Calculated properties

- AgCd2GaO4 (P2/m): PBE (remark: doubtful: it includes the strain energy of another functional's geometry) E_f -0.92 eV atom⁻¹
- Ba3ZnP2Te (P4/mmm, #123): LDA E_f -1.07 eV atom⁻¹
- Ge3Sn (P3m1): LDA E_f 0.05 eV atom⁻¹
- Fe3MnPt3Ni (P2/m, #10): MACE-MPA-0 (machine-learned potential) E_f -0.21 eV atom⁻¹
- GaAl5 (C2/m): SevenNet-0 (machine-learned potential) E_f 0.01 eV atom⁻¹
- Cd2SSe (Pmc21): PET-OMat-S+D3(BJ) (machine-learned potential) E_f -0.62 eV atom⁻¹
- Sn2Ge2Se3Te (Pmmm, #47): LDA (remark: doubtful: it includes the strain energy of another functional's geometry) E_f -0.17 eV atom⁻¹
- MgSnO2 (Pm, #6): r2SCAN (remark: doubtful: it includes the strain energy of another functional's geometry) E_f -1.95 eV atom⁻¹
- Gd2Ru2In3 (Pnma, #62): PBE+U E_f -0.28 eV atom⁻¹
- Fe8CoNi3 (P-3m1, #164): PBEsol E_f 0.08 eV atom⁻¹
- CoAg (P-6m2, #187): WC (remark: doubtful: it includes the strain energy of another functional's geometry) E_f 0.47 eV atom⁻¹
- In2AlAsSb2 (P3m1, #156): PBEsol E_f -0.09 eV atom⁻¹
- Ge2V2Te5 (P-3m1): PET-OMat-S (machine-learned potential) (remark: doubtful: it includes the strain energy of another functional's geometry) E_f -0.11 eV atom⁻¹
- Eu3ScBi5 (Cmcm, #63): PBE+U E_f -0.66 eV atom⁻¹
- ScGaN2 (P3m1): PBEsol E_f -1.08 eV atom⁻¹
- Zn4SbB3O10 (Cm, #8): PBE+D3 E_f -1.76 eV atom⁻¹